First-principles data

## W₃NbSe₈ (Imm2, #44), uniaxially strained by -4.5% along [001]
PBE+D3(BJ) results
volume: 19.5 Å³/atom

## ordered MgGe₀.₅Si₀.₅O₃ (Cc, #9), uniaxial strain ∥ [010]: +3.6%, transverse dimensions constant
HSE06@PBE results
calculated smallest direct gap: 5.497 eV

## Hf₂Dy₂O₇ (Fd3̄m, #227), uniaxially strained by +0.5% along [110]
PBEsol results
magnetic moment: 0.91 μB/atom

## VTe₂, 2D slab
r²SCAN results
work function: 5.01 eV